First-principles data

## CuVO₃ (Im3̄)
SevenNet-l3i5 (machine-learned potential) results
V/N: 9.9 Å³ per atom

## Re₅Ga (Cmmm)
MACE-MPA-0 (machine-learned potential) results
ΔH_f: 0.15 eV/atom